Calculated properties

α-cristobalite SiO₂(101) slab bearing 4.9 single silanols (≡Si-OH) per square nanometer of surface, band of the C-H stretch of CH bonded to two C and Mg (5 modes per cell) at the reacting site after the step O-SiMe3* + MgCp2 → O-Mg(C5H5)* + Si(C5H5)Me3 (earlier: SiMe3(NMe2) binds at O-H and loses NMe2 as HNMe2), slab model with a cell area of 1.6 nm² | r2SCAN+rVV10 (remark: such values missed their lab check in r2SCAN+rVV10; the product may have lower forms) | intensity-weighted mean harmonic frequency: 3196 cm-1 | anharmonic wavenumber estimated from a Morse potential: 3071 cm-1 | harmonic freq. (deuterated, H → D): 2364 cm-1
rhombohedral YOF (space group R3̄m, rhombohedral), Pt on the Y site (Pt_Y) | DD-RSH-CAM (remark: spin-orbit coupling matters here, and is left out; less sure for a partly filled d or f shell; the host's gap may be too wide) | (0/1−) defect level above the top of the valence band: 3.08 eV | (0/1−) defect level below the bottom of the conduction band: 5.45 eV
F solute at the Σ13(431)[1̄11] symmetric tilt grain boundary of fcc Cu, occupying Cu lattice sites, 3.07 solutes per nm² | PBEsol + Landauer transport (remark: the same calculation in r2SCAN missed its lab check on pure metals' clean boundaries; may not be converged) | RA_doped − RA_clean: 0.308 fΩ m² | AR: 0.448 fΩ m² | 1 − T̄ (T̄ = mean electron transmission probability): 34.2 % | Landauer conductance divided by cross-sectional area: 0.7619 ×10¹⁵ S/m²
cubic CoSi (space group P2₁3, cubic), freestanding 1.1-nm-thick (100)-oriented thin film, ordered adsorption of 5.2 N atoms per nm² on the upper surface of a film 20 atomic layers thick, both surfaces ending in Co/Si and cut 0.87 Å above the next Co/Si layer, current flow at 300 K along the in-plane <100> direction that conducts better | RPBE on rescaled r2SCAN geometries (remark: not checked against measurements; functionals differ widely on its moments) | ballistic conductance per unit width at E − E_F = -0.2 eV: 3.96 G₀/nm | ballistic conductance per unit width at E − E_F = -0.1 eV: 3.45 G₀/nm | ballistic conductance per unit width at E − E_F = +0.1 eV: 3.54 G₀/nm | ballistic conductance per unit width at E − E_F = +0.2 eV: 3.75 G₀/nm
cubic AlAs (space group F4̄3m, cubic), mode I cleavage on (111), complementary Al- and As-terminated surfaces, initial interplanar distance 2.46 Å at the cleavage plane | r2SCAN | traction at a rigid opening displacement of 1.05 Å: 16.6 GPa | traction at a rigid opening displacement of 1.4 Å: 13.5 GPa | traction at a rigid opening displacement of 1.9 Å: 6.92 GPa | traction at a rigid opening displacement of 2.6 Å: 2.83 GPa | traction at a rigid opening displacement of 3.6 Å: 0.56 GPa
Ru(CO)₄* → Ru(CO)₃* + CO* on Ru(0001) precovered with 9.8 H atoms/nm², periodic surface cell of 1.02 square nanometres | optB88-vdW//rev-vdW-DF2 (remark: the same calculation in rev-vdW-DF2 missed its lab check on clean surfaces' barriers) | E_TS − E(gas-phase reactant): -3.27 eV
added oxygen atom in amorphous Ru₇₂B₂₈, most stable position in a single cell, ruthenium neighbors at 2.02, 2.06, 2.08 and 2.24 Å | r2SCAN (remark: a most stable site has a host atom moved to another place, and a lower one may have been missed; a learned potential made the glass) | vibrational frequency ν_min of O (lowest of 3 modes, fixed host): 338 cm-1 | ν_2 of O (fixed host, ν_1 ≤ ν_2 ≤ ν_3): 440 cm-1 | frequency of the highest of three localized O vibrations with the host held fixed: 501 cm-1
gas-phase silylation Ni(tmeda)Cl2 + SiHCl3 → Ni(SiCl3)(tmeda)Cl + HCl, tmeda: tetramethylethylenediamine | PW6B95-D3(BJ)//ωB97X-D3(BJ) (ωB97X-V for some structures) (remark: not checked against measurements) | ΔH‡(298 K) relative to separated reactants on the triplet surface: 113.9 kJ/mol